Computed values

Within HSE06 on r2SCAN geometries, a Zn atom (bonded to 4 O; 3.21 Å from the defect) at interstitial H (charge -1; as a hydroxyl; nearest metals Zn at 2.5 Å, Zn at 2.5 Å, Zn at 2.6 Å, Zn at 2.7 Å and In at 2.9 Å) in amorphous In-Zn-O with In:Zn = 1:5 (remark: such values missed their lab check; a learned potential made the glass; it may ionize in a larger cell; metals trap two of the electrons, and in HSE06 such forms are almost never as stable as charge +1; includes a lasting rearrangement of the glass) is found to have a ⁶⁷Zn quadrupolar coupling constant C_Q of 7.8 MHz.

A Zn atom (bonded to 4 O; 2.46 Å from the defect) at an O vacancy holding one H (charge -1; as H on metal; the missing O was bonded to 1 Ga and 2 Zn; nearest metals Zn at 1.5 Å, Ga at 1.6 Å, Zn at 1.9 Å, Ga at 3.2 Å and Zn at 3.2 Å) in amorphous Ga-Zn-O with Ga:Zn = 1:2 was studied in HSE06 on r2SCAN geometries (remark: such values missed their lab check; a learned potential made the glass; metals trap two of the electrons, and in HSE06 such forms are almost never as stable as charge +1), where its ⁶⁷Zn quadrupolar coupling constant C_Q equals 26.0 MHz.

Within DFT-r2SCAN, a Zn atom (bonded to 5 O; to 4 O without the defect; 3.71 Å from the defect) at interstitial H (charge -1; as a hydroxyl; nearest metals Zn at 2.5 Å, Zn at 2.5 Å, Zn at 2.8 Å, Zn at 2.9 Å and Ga at 3.0 Å) in amorphous Ga-Zn-O with Ga:Zn = 1:5 (remark: such values missed their lab check; a learned potential made the glass; metals trap two of the electrons, and in HSE06 such forms are almost never as stable as charge +1; includes a lasting rearrangement of the glass) is found to have a ⁶⁷Zn quadrupolar coupling constant C_Q of 19.9 MHz and an asymmetry parameter of the nuclear quadrupole interaction of 0.84.